[LDA] InGaAl2O6 (Cm): mean distance from Ga to its 4 nearest neighbours = 1.889 Å, mean distance from In to its 4 nearest neighbours = 2.013 Å